Calculated properties

aluminum arsenide (AlAs), sulfur-on-arsenic substitution (SAs), charge +1, atom: Al with 3 As at 2.44 Å and 1 S at 2.47 Å, 2.5 Å from the defect by r2SCAN meta-GGA => net Bader charge on Al in the ground state 2.02 e, Bader charge difference Δq of Al (defective minus pristine crystal) 0.03 e
F-covered AlN(0001) (3 F per 4 topmost Al), surface Al atom (bonded to 3 N; 2.0 Å below the adsorbate-free surface's top heavy atom) beside reacted ZnEt2 (split into C2H5Zn (on F) and C2H5 (on Al)), coverage 1.00 per nm² by r2SCAN on r2SCAN+rVV10 geometries (remark: the slab has an unscreened polarization field; other products may be lower; less sure, as electrons probably drifted into a level that the hole pulls down) => final-state partial charge on Al from Bader analysis, including the charge of the core hole 2.49 e
TiSi2 (Cmcm), Al migration by the vacancy mechanism, on Si's site, paired with a vacancy of Si, axes a < c < b by r2SCAN meta-GGA => aluminum Bader net charge in the minimum-energy state 1.29 e, Al magnetic moment in the lowest-energy configuration 0 μB, relaxation volume in the lowest-energy state -0.8 Å³, d_min(Al-Si) in the lowest-energy configuration 2.53 angstrom, d_min(Al-Ti) in the lowest-energy configuration 2.70 angstrom
α-Al2O3 (R-3c), C on O's site next to Zn on Al's site, charge +1 by r2SCAN meta-GGA => atoms-in-molecules (AIM) charge of one aluminum atom 2.8 Å from the defect's center 2.50 e, partial charge q from Bader analysis of one O atom 2.8 Å away from the defect center, the lower in signed value of 2 types there -1.69 e, Bader charge of one O atom 2.8 Å from the defect center (higher value of the 2 types at that distance) -1.57 e, atoms-in-molecules (AIM) charge of one oxygen atom 2.9 Å from the defect's center -1.68 e, atoms-in-molecules (AIM) charge of one oxygen atom 3.0 Å from the defect's center -1.68 e, mean Bader charge on 2 O atoms at 3.2 Å from the defect centre -1.65 e